{"compound": "Ba2CdTe3", "space_group": "Pnma", "method": "HSE", "calculated least direct gap [eV]": 2.16, "calculated band gap with spin-orbit coupling [eV]": 1.90, "calculated least direct gap with spin-orbit coupling [eV]": 1.90}